Simulation summary

Compound; System; Theory; Remark; Defect formation energy of the additional H, from H2 at 0 K, without corrections [eV]
capacitor at V = 0 (film: wurtzite Al0.67Sc0.33N (0001), both electrodes: TiN (111) with Ti termination); 8 cation planes thick, ordered alloy with zigzag chains of the rarer cation, rock-salt TiN strained to fit the film, abrupt single-domain model, polarized from bottom to top, with one added H atom in the layer of cation plane 3 from the bottom, one per 55 Å², neutral cell; PBEsol on r2SCAN+rVV10 geometries; "not checked against measurements; the electrode is strained by up to 5.6%"; 1.41